Simulation summary

binary-encounter-Bethe (BEB) theory on G0W0 levels//ωB97X-D3(BJ) gives gaseous MnF (name: manganese monofluoride) (remark: not checked against measurements) a Maxwell-averaged electron ionisation rate coefficient ⟨σv⟩ at Te = 2 eV of 2.8e-16 m³/s, a Maxwell-averaged electron ionisation rate coefficient ⟨σv⟩ at Te = 3 eV of 1.6e-15 m³/s, a Maxwell-averaged electron ionisation rate coefficient ⟨σv⟩ at Te = 5 eV of 8.3e-15 m³/s and a Maxwell-averaged electron ionisation rate coefficient ⟨σv⟩ at Te = 10 eV of 3.7e-14 m³/s.
binary-encounter-Bethe (BEB) theory on G0W0 levels//ωB97X-D3(BJ) predicts that gaseous RuF5 (name: ruthenium pentafluoride) (remark: not checked against measurements) has a Maxwell-averaged electron ionisation rate coefficient ⟨σv⟩ at Te = 2 eV of 2.8e-17 m³/s, a Maxwell-averaged electron ionisation rate coefficient ⟨σv⟩ at Te = 3 eV of 4.7e-16 m³/s, a Maxwell-averaged electron ionisation rate coefficient ⟨σv⟩ at Te = 5 eV of 5.4e-15 m³/s and a Maxwell-averaged electron ionisation rate coefficient ⟨σv⟩ at Te = 10 eV of 4.3e-14 m³/s.